DFT results

wurtzite ZnO:Mg with 50% cation substitution and Mg columns running along the c axis, σ = 0, Zn24Mg24O48 supercell / LDA (remark: not checked against measurements) / unit-cell edge length a: 3.216 Å / unit-cell dimension along the c axis: 5.093 Å
gaseous NiF2, name: nickel difluoride / ωB97M-V//ωB97X-D3(BJ) / spin multiplicity of the lowest electronic state: 3
gas-phase DEA channel SiF4(py) + e⁻ → SiF4⁻ + py, py: pyridine / PBE0-D3(BJ)//ωB97X-D3(BJ) (remark: not checked against measurements) / 0 K thermochemical threshold energy: 0.63 eV
gaseous SbOF, name: fluorooxoantimony / ωB97M-V//ωB97X-D3(BJ) / spin multiplicity of the lowest electronic state: 1
SiOH(a) → OH(a) + Si(a) on the Mo(111) facet / RPBE//rev-vdW-DF2 / barrier height from the adsorbed reactant to the transition state: 0.18 eV
clean Ru(0001) surface, reaction PhPO3H2 → C6H6O3P* + H* (by C-H scission; PhPO3H2 = phenylphosphonic acid), lateral cell area: 1.01 nm² / RPBE//r2SCAN+rVV10 (remark: r2SCAN+rVV10 missed its lab check on barriers) / ΔE‡ (from the adsorbed state): 0.84 eV / saddle-point energy relative to the isolated reactants: 0.04 eV
a 2-atom Mo cluster on θ-TaN(0001), with a full layer of NH in the places of the next N, lowest form found, unreacted with the surface / PBEsol (remark: the same calculation in r2SCAN+rVV10 missed its lab check; rests on an intact structure that is metastable against reacting with the surface; an idealized termination) / Eb/n relative to isolated adatoms (positive = attractive): 0.23 eV / E_detach (one atom to an isolated adatom): 0.47 eV / ΔE per atom relative to bulk metal: 3.19 eV / average binding energy per atom of the supported cluster, free-atom reference (positive = bound): 3.93 eV
NiSi2 (Fm-3m), Ti in an interstitial position (Ti_i) / PBEsol + defect scattering theory (remark: not checked against measurements; the real crystal may never be dilute in its defects) / residual resistivity per atomic percent in the dilute limit: 11.7 μΩ cm per at.%
the gas-phase dissociative ionization e⁻ + TiBr → Ti⁺ + Br + 2 e⁻ / PBE0-D3(BJ)//ωB97X-D3(BJ) (remark: not checked against measurements; includes a large, rough spin-orbit shift) / 0 K thermochemical threshold energy: 10.49 eV
HfZrO4 (P-1), P in an interstitial position (P_i), ordered alloy, at the chemical-potential limit that minimizes the defect formation energy, μ_P = 0 eV referenced to the element / r2SCAN with HSE06 band edges (remark: a lower state may be missing; not checked against measurements) / formation energy E_f of the defect with charge +3 for a Fermi level at the top of the valence band: -6.01 eV / formation energy E_f of the defect with charge +1 for a Fermi level at the top of the valence band: 0.91 eV / formation energy E_f of the defect with charge -1 for a Fermi level at the top of the valence band: 8.96 eV / formation energy E_f of the defect with charge -2 for a Fermi level at the top of the valence band: 13.77 eV / formation energy E_f of the defect with charge -3 for a Fermi level at the top of the valence band: 17.72 eV / defect formation energy E^f for a mid-gap Fermi level: 2.06 eV
2H-WSe2 (P63/mmc), Ni substituting for W (Ni_W) / DD-RSH-CAM / nearest-neighbor Ni-Se distance (charge state +1): 2.45 Å / nickel displacement from the lattice site in the +1 charge state: 0.24 Å / nearest-neighbor Ni-Se distance (charge state 0): 2.43 Å / nickel displacement from the lattice site in the 0 charge state: 0.32 Å / nearest-neighbor Ni-Se distance (charge state -1): 2.46 Å / nickel displacement from the lattice site in the -1 charge state: 0.20 Å
Si(nPr)Cl3 adsorbed on amorphous SiO2 with 4.1 OH per nm², not dissociated, surface concentration 0.69E14 cm-2 / r2SCAN+rVV10 (remark: this method missed its lab check; one small patch, and a learned potential made the glass; the surface is metastable, as it has a lower form) / binding energy to the surface (negative if bound): -0.83 eV
amorphous HfO2 surface bearing 6.7 OH groups per nm², reaction Hf(NMe2)4 → HfC8H24N4(H)* (in which the surface's O-H bond parts, with what it took from the surface in brackets; Hf(NMe2)4 = tetrakis(dimethylamido)hafnium) at a full inhibitor layer of aniline (bound by aniline + OH* → C6H6N* + H2O; 4.2 per nm²), cell footprint 1.19 nm², gas pressure set to 10 Pa / transition-state theory on rev-vdW-DF2//r2SCAN+rVV10 (remark: not checked against measurements; a product has no bond to the surface, and might desorb; one patch of a glass that a learned potential made; with estimated vibrations) / log10 kr (reverse reaction, kr in s⁻¹) at 250 °C: 3.1
non-crystalline CaMgSi2O6, reaction Ca-O + H2O → Ca-OH + H-O of one molecule with one Ca-O bond, at one representative 2.27 Å Ca–O bond, attacked Ca coordinated by 6 O, leaving O by 1 Si and 2 Ca at 117° and 135° to that bond / rev-vdW-DF2 on r2SCAN+rVV10 geometries (remark: not checked against measurements; a learned potential made the glass; other bonds change too; the search is unsure in glasses with a metal) / energy of the unreacted molecule adjacent to the bond vs. the isolated molecule and guest-free glass: -0.53 eV
antipolar orthorhombic Pbca HfO2 with a calcium cation fraction of 3.12% and a compensating oxygen-vacancy concentration of 1.56% of O sites, fully relaxed, single Hf31CaO63 SQS / r2SCAN (remark: not checked against measurements) / energy difference from the polar Pca2_1 phase, E − E(Pca2_1): -14.5 meV per formula unit
reaction CH2C* → CH2* + C* on Ni/Si-terminated NiSi(010) (axes b < a < c) / optB88-vdW//rev-vdW-DF2 (remark: the same calculation in rev-vdW-DF2 missed its lab check) / barrier height from the adsorbed reactant to the transition state: 1.87 eV
amorphous oxide with a metal composition of In:Ga:Zn = 10:1:1, Ga atom (bonded to 4 O at 1.80 to 1.88 Å) (the higher in coupling of 2 such), melt-quench model no. 4, without defects / r2SCAN (remark: such values missed their lab check; a learned potential made the glass) / ⁷¹Ga QCC (C_Q): 18.9 MHz / EFG asymmetry parameter η: 0.88
one Pt atom on unsupported 1H-MoS2 monolayer at 6% biaxial tensile strain with a closest pair of S vacancies split between the two faces / r2SCAN+rVV10 (remark: this method missed its lab check) / E_sheet + E_free atom − E_sheet+atom at the most stable site: 7.27 eV / transition-state energy for penetration relative to the free atom: -7.26 eV / energy of the Pt atom at its global minimum site, bulk Pt as reference: -1.16 eV / energy of the penetration transition state referenced to bulk Pt: -1.15 eV
non-crystalline MgSiO3, one H2 molecule, transition-state structure in a ring of 4 Mg, 1 Si and 5 O atoms at the bottleneck of a single cell, with a closest contact of 1.87 Å (H–O), centered 1.81 Å from the nearest atom in the unperturbed amorphous network / r2SCAN+rVV10 (remark: a learned potential made the glass; bonds of the glass change; counted from a lower form of the glass) / harmonic wavenumber ν̃ of the highest-frequency guest mode in a rigid glass matrix: 4230 1/cm / 2nd highest harmonic frequency of the guest (host atoms fixed): 860 1/cm / rigid-host harmonic frequency ω of guest mode 3 (in descending order of frequency): 780 1/cm / 4th highest harmonic normal-mode frequency of the gas species with the glass network fixed: 770 1/cm / 5th highest harmonic normal-mode frequency of the gas species with the glass network fixed: 610 1/cm
gaseous WI3⁺, triplet, cation of: tungsten triiodide / ωB97M-V//ωB97X-D3(BJ) (remark: the singlet is spin-contaminated, so the true gap may differ much; a ground state's spin is unsure) / singlet–triplet electronic energy gap (ES − ET): 0.13 eV
low-density a-InGaZnO4 model with ρ = 5.53 g·cm⁻³, Ga atom (neighbours O at 1.88, 1.90, 1.93 and 1.99 Å; H at 1.67 Å; nearest metal Zn at 2.93 Å; 1.67 Å from the defect) at interstitial H (charge -1; as H on metal; nearest metals Ga at 1.7 Å, Ga at 2.0 Å, Zn at 2.9 Å, Ga at 2.9 Å and Ga at 3.4 Å) / r2SCAN (remark: not checked against measurements; a learned potential made the glass; usually not the lowest form at this charge; includes a lasting rearrangement of the glass; without the cell's charged background, about 0.2 eV higher per unit of positive charge; with the core hole its sign may differ) / initial-state gallium 1s core-electron binding energy minus its mean value in the film without defects: -0.01 eV / Ga 1s BE shift (initial state only, same atom, defective minus pristine): -0.30 eV
amorphous oxide with a metal composition of In:Ga:Zn = 4:2:3, In atom (neighbours O at 2.04, 2.07, 2.11, 2.19 and 2.34 Å; nearest metal Ga at 3.31 Å; 2.31 Å from the defect) at an O vacancy (charge +2; the missing O was bonded to 3 In; nearest metals In at 2.3 Å, In at 2.4 Å, In at 2.7 Å, Ga at 3.0 Å and Zn at 3.1 Å) / r2SCAN (remark: not checked against measurements; a learned potential made the glass; includes a lasting rearrangement of the glass; without the cell's charged background, about 0.2 eV higher per unit of positive charge; with the core hole its sign may differ) / initial-state indium 1s core-electron binding energy minus its mean value in the film without defects: 0.62 eV / In 1s BE shift (initial state only, same atom, defective minus pristine): 0.71 eV
perovskite-type SrTiO3/BaTiO3 superlattice with (001) interfaces, 2/2 cation-layer stacking, stress-free / HSE06 on r2SCAN+rVV10 geometries (remark: not checked against measurements) / ΔE vs. 0.5 SrTiO3 (perovskite) + 0.5 BaTiO3 (perovskite): 19.8 meV per formula unit
Chevrel-phase Mo3Se4, crystal structure from r2SCAN / r2SCAN + Boltzmann transport with a constant mean free path (remark: not checked against measurements) / transverse orbital magnetoresistance ratio averaged over three axes for field times mean free path of 100 T nm: 4.7 % / transverse orbital magnetoresistance ratio averaged over three axes for field times mean free path of 1000 T nm: 120 % / orbital LMR at B × MFP = 100 T nm (mean of three axes): 3.1 % / orbital LMR at B × MFP = 1000 T nm (mean of three axes): 53 %
gas-phase reaction Ta(CH3)3Cl2 → Ta(CH3)2Cl2 + CH3 / r2SCAN-D4//PBE0-D3(BJ) (remark: not checked against measurements) / ΔHr(T = 298 K): 236.8 kJ mol⁻¹
gaseous WSCl⁻, triplet, anion of: chlorosulfidotungsten / ωB97M-V//ωB97X-D3(BJ) (remark: the singlet is spin-contaminated, so the true gap is probably about twice this; a ground state's spin is unsure) / singlet–triplet electronic energy gap (ES − ET): 0.37 eV
Ta2AlC MAX phase (P63/mmc) / PBEsol (remark: not checked against measurements) / ballistic conductance per unit area across the (0001) plane: 0.262 ×10¹⁵ S/m² / ballistic conductance per unit area across the (10-10) plane: 0.665 ×10¹⁵ S/m² / ballistic conductance per unit area across the (11-20) plane: 0.676 ×10¹⁵ S/m² / ballistic conductance per unit area across the (10-11) plane: 0.657 ×10¹⁵ S/m² / average Sharvin conductance per unit area over all plane orientations: 0.565 ×10¹⁵ S/m²
rhombohedral (R3m) InGaZnO4 in which 6.25% of the In is replaced by Sb ([Sb] = 7.7×10²⁰ cm⁻³), non-SOC calculation, crystal with distinct Ga and Zn layers, ordered array of charge-neutral dopants, undoped lattice constants from r2SCAN / r2SCAN (remark: not checked against measurements) / calculated mean energy of the Sb s level in the gap (above the valence band edge): 1.51 eV / calculated bottom of the Sb s level in the gap (above the valence band edge): 1.44 eV / calculated top of the Sb s level in the gap (above the valence band edge): 1.55 eV / filling of the Sb s level in the gap: 100 % / share on Sb of the Sb s level in the gap: 30 %
one W atom on free-standing monolayer 1H-MoS2 with two S vacancies, one in each face and as close as they can be, where it lands / r2SCAN+rVV10 (remark: this method missed its lab check) / d⊥ from the sheet mid-plane: 1.51 Å
SiIOH on CsCl-structured RuSi(110), mixed Ru/Si termination / rev-vdW-DF2 / q_ads (Bader): 0.18 e / ΔΦ (after minus before adsorption) at one adsorbate per 0.97 nm²: -0.14 eV / top harmonic vibrational frequency of the adsorbed species: 3695 1/cm
gas-phase dissociation SiMe3(NiPr2) → SiMe2(NiPr2) + CH3 / ωB97M-V//ωB97X-D3(BJ) (remark: not checked against measurements) / energy required to break the bond at T = 0 K: 3.94 eV
W (Im-3m), suspended 0.94 nm diameter [111]-oriented nanowire, longitudinal transport at 300 K, 12 atoms per period / RPBE on rescaled r2SCAN geometries (remark: not checked against measurements) / ballistic conductance at -0.2 eV relative to the Fermi level: 9.04 G₀ / ballistic conductance at -0.1 eV relative to the Fermi level: 11.6 G₀ / ballistic conductance at +0.1 eV relative to the Fermi level: 10.8 G₀ / ballistic conductance at +0.2 eV relative to the Fermi level: 12.4 G₀